First-principles data

Zr0.25Cr0.75N (Fm-3m, #225), random solid solution / r2SCAN / mixing energy 90.4 meV/atom / interaction parameter 0.964 eV per shared site / density 6.37 g/cm³ / volume above Vegard's law 2.9 %
Ta2V0.5Fe0.5O6 (P42/mnm, #136), random solid solution / r²SCAN+U / mixing energy 0.0 meV/atom / interaction parameter 0.002 eV per shared site / net spin moment 0.00 μB/atom / density 8.12 g/cm³ / volume above Vegard's law 0.0 %
Zn0.378Mg0.622Se (F-43m, #216), random solid solution / r²SCAN+rVV10 / mixing energy 12.9 meV/atom / interaction parameter 0.110 eV per shared site / density 4.00 g/cm³ / volume above Vegard's law 0.0 %
Ba2Mg0.25Zn0.75TeO6 (Fm-3m, #225), random solid solution / r2SCAN / mixing energy -0.2 meV/atom / interaction parameter -0.011 eV per shared site / density 6.80 g/cm³ / volume above Vegard's law 0.0 %
La0.625Y0.375VO3 (P21/c), random alloy / r²SCAN+U / mixing energy 17.5 meV/atom / interaction parameter 0.374 eV per shared site / net spin moment 0.00 μB/atom / density 6.13 g/cm³ / volume above Vegard's law 0.4 %
CdS0.371Te0.629 (F-43m, #216), random solid solution / r²SCAN+rVV10 / mixing energy 23.7 meV/atom / interaction parameter 0.203 eV per shared site / density 5.54 g/cm³ / volume above Vegard's law -0.6 %
Zr0.256Ti0.744S2 (P-3m1, #164), random solid solution / r²SCAN+rVV10 / mixing energy 15.2 meV/atom / interaction parameter 0.240 eV per shared site / density 3.37 g/cm³ / volume above Vegard's law 0.3 %
Mg0.492Ca0.508S (Fm-3m), random alloy / r2SCAN / mixing energy 42.8 meV/atom / interaction parameter 0.343 eV per shared site / density 2.62 g/cm³ / volume above Vegard's law 0.7 %